| Crystal | Case | Functional | Remark | BE(Si 2p3/2) relative to E_vac of the surface prior to adsorption (single-line experimental calibration) [eV] | Si 2p3/2 CLS relative to the substrate component [eV] |
|---|---|---|---|---|---|
| bare Si(100), with buckled dimers (p(2×2)) | surface Si atom (bonded to 3 Si, and to C of the adsorbate; 0.4 Å below the adsorbate-free surface's top heavy atom) beside intact adsorbed CF3COOH, coverage 0.85 per nm² | PBEsol ΔSCF on r2SCAN+rVV10 geometries | at best metastable, as a reacted form is lower | 104.47 | 0.13 |
| dehydrated amorphous SiO2 with strained, exposed Si sites and 1.4 free OH/nm² | surface Si atom (bonded to H and 3 O; 1.4 Å below the adsorbate-free surface's top heavy atom) beside reacted SiH3(NiPr2) (split into C6H16NSi (on O) and H (on Si)), areal coverage of 0.69 per square nanometer | HSE06 ΔSCF on r2SCAN+rVV10 geometries | its lab check passed, but had no case like this; one small patch, and a learned potential made the glass; the surface is metastable, as it has a lower form; other products may be lower | 108.50 | -0.35 |